DFT results

clean Si(001)-2x1, reaction GeH2(g) → GeH2* (addition to dangling bonds; the Ge atom bridges the two sites) at the two atoms of one dimer (bare Si and bare Si), 2.36 nm² cell by RPBE//r2SCAN+rVV10 (remark: not checked against measurements) -> reaction energy (from the separated reactants to the product) -2.27 eV
α-cristobalite SiO2(101) with 4.9 single silanols per nm², C atom (in a molecule with no bond to the surface; bonded to 3 H and C; one of 4 alike) of intact adsorbed Si(OEt)4, coverage 0.61 per nm² by PBEsol ΔSCF on r2SCAN+rVV10 geometries (remark: not checked against measurements) -> core-level C 1s binding-energy shift (relative to C bonded to 3 H and C in gaseous Si(OEt)4) 0.17 eV
amorphous InGaZnO4 of low density (5.53 g/cm³), Zn atom (bonded to 4 O; 2.69 Å from the defect) at interstitial H (charge +1; as a hydroxyl; nearest metals In at 2.6 Å, Zn at 2.7 Å, In at 2.8 Å, Ga at 3.0 Å and In at 3.1 Å) by r²SCAN (remark: not checked against measurements; a learned potential made the glass; without the cell's charged background, about 0.2 eV higher per unit of positive charge; with the core hole its sign may differ) -> initial-state Zn 1s binding-energy shift (relative to its element's mean in the defect-free film) -0.13 eV, initial-state Zn 1s binding-energy shift (relative to the same atom without the defect) 0.23 eV
fluorinated m-HfO2(-111) with 18.3 F/nm², reaction Hf* + F* + CH3OH(g) → Hf(OCH3)* + HF(g) at a top Hf atom (originally bonded to already come out onto the surface, 6.3 Å from its site, and has 6 F), in a rebuilt form of the surface, 1.31 nm² cell by rev-vdW-DF2//r2SCAN+rVV10 (remark: not checked against measurements; includes a rearrangement of the surface; the surface has many rebuilt forms, and lower ones may exist; the surface is metastable, as it has a lower form) -> reaction energy of the ligand's uptake 0.25 eV
ruthenium (Ru) (#194), impurity-diffusion jump of one tin atom into a neighboring ruthenium vacancy, 2.7 Å jump with fractional vector 1, 1, 0 by RPBE + a wind-force scattering model (remark: the same calculation in r2SCAN missed its lab check; its sign is often wrong in transition metals) -> electron-wind coefficient K, the wind's effective charge times the resistivity (negative if pushed along the electron flow) (current along the jump) 85 μΩ cm
Cu(100) bearing 3.9 terrace Br per nm², etch step *CuBr + *Br → CuBr2(g) (the Cu is an adatom, and takes Br from the terrace), 1.01 nm² cell by transition-state theory on r2SCAN+rVV10 (remark: not checked against measurements; the products lie above the transition state) -> log10 of the rate constant of crossing the barrier in s⁻¹ (25 °C) 11.5, log10 of the rate constant of crossing the barrier in s⁻¹ (250 °C) 11.8, log10 of the rate constant of crossing the barrier in s⁻¹ (600 °C) 11.9